Simulation summary

Ba2PdIn3 (Cm, #8); r²SCAN; average QTAIM atomic volume of Ba 29.9 Å³; average QTAIM atomic volume of Pd 29.3 Å³; average QTAIM atomic volume of In 32.3 Å³
K2Na2Eu4Nb2O13 (C2/c); r²SCAN; average QTAIM atomic volume of K 19.2 Å³; average QTAIM atomic volume of Na 8.0 Å³; average QTAIM atomic volume of Eu 15.5 Å³; average QTAIM atomic volume of Nb 10.2 Å³; average QTAIM atomic volume of O 15.7 Å³
Mg2Rh (I4/mmm, #139); r²SCAN; average QTAIM atomic volume of Mg 6.8 Å³; average QTAIM atomic volume of Rh 37.0 Å³
Er2Ge2O7 (P41212, #92); r²SCAN; average QTAIM atomic volume of Er 12.5 Å³; average QTAIM atomic volume of Ge 7.9 Å³; average QTAIM atomic volume of O 14.2 Å³
Ca2TaWO6 (R3, #146); r²SCAN+U; average QTAIM atomic volume of Ca 11.9 Å³; average QTAIM atomic volume of Ta 8.9 Å³; average QTAIM atomic volume of W 12.9 Å³; average QTAIM atomic volume of O 13.2 Å³
Ca3Au2Al7 (R-3m, #166); r²SCAN; average QTAIM atomic volume of Ca 14.4 Å³; average QTAIM atomic volume of Au 30.5 Å³; average QTAIM atomic volume of Al 19.5 Å³
Rh5Al (Cmmm, #65); r²SCAN; average QTAIM atomic volume of Rh 15.4 Å³; average QTAIM atomic volume of Al 5.3 Å³
Bi3Ni18AsS16 (I4/mmm, #139); r²SCAN; average QTAIM atomic volume of Bi 21.9 Å³; average QTAIM atomic volume of Ni 10.9 Å³; average QTAIM atomic volume of As 17.0 Å³; average QTAIM atomic volume of S 17.7 Å³